α-quartz silica, Sc replacing Si (Sc_Si) by r2SCAN with HSE06 band edges + a polaron self-interaction correction (remark: such peaks were too low in GaN; this method missed its lab check on levels) => luminescence peak if a centre of charge 0 captures an electron radiatively 3.86 eV
a free-standing (110) film of 2 cation layers cut from tetragonal (P42/nmc) Hf0.5Zr0.5O2, indexed on a 3.6 × 3.6 × 5.2 Å cell, Hf and Zr in alternate planes, bare, held to its symmetry by one-shot HSE06 on r2SCAN+rVV10 orbitals and geometries (remark: not checked against measurements) => energy of the parent bulk crystal relative to the bulk monoclinic (P21/c) phase 125.9 meV per cation
wurtzite-type Al0.67Sc0.33N with boron substituted on 16.7% of the cation sites, (0001) growth plane, -3% biaxial strain, disorder represented by a single quasi-random Al24Sc16B8N48 supercell by DFT (PBEsol) (remark: not checked against measurements) => ε⊥^S (static, E ⊥ c) 11.78, static dielectric constant parallel to c at constant strain, ε∥^S 16.63
O vacancy capturing one H in amorphous In-Zn-O (In:Zn = 5:1), 3-site average, 3 In + 1 Zn coordination, EF = EC, ½O2 and ½H2 references by hybrid DFT (HSE06) (remark: a learned potential made the glass; not checked against measurements) => E_form, charge state +1 2.65 eV